Calculated properties

trigonal ordered GaTe<sub>0.25</sub>Se<sub>0.25</sub>S<sub>0.5</sub> (P3m1) was studied in PET-OMAD-S+D3(BJ) (machine-learned potential), where its formation energy equals -0.52 eV per atom. Within PBE, monoclinic Co1 Er2 Si2 (C2/m) is found to have a formation energy of -0.78 eV per atom. MnPd (R-3m) was studied in PET-OMat-S (machine-learned potential) (remark: not the ground state), where its formation energy equals -0.07 eV per atom. Within PBE+D3(BJ), rhombohedral ordered Ga<sub>0.4</sub>Al<sub>0.6</sub>As<sub>0.8</sub>Sb<sub>0.2</sub> (R3m) is found to have a formation energy of -0.32 eV per atom. Within optB86b-vdW, cubic zirconia (Fm-3m) (remark: doubtful: it includes the strain energy of another functional's geometry) is found to have a formation energy of -3.65 eV per atom. In experiments on ZrO2 (phase not stated), the formation enthalpy is -1101 kJ/mol, or -3.804 eV/atom (298 K). Ga2Al2SbAs3 (P-4m2) was studied in rev-vdW-DF2, where its formation energy equals -0.30 eV per atom. Within PBE, tetragonal Nb1 O6 Ru1 Sr2 (P4/mcc) (remark: doubtful: it includes the strain energy of another functional's geometry) is found to have a formation energy of -2.53 eV per atom. Within LDA, hexagonal Mo3 Nb1 Te8 (P-6m2) is found to have a formation energy of -0.27 eV per atom.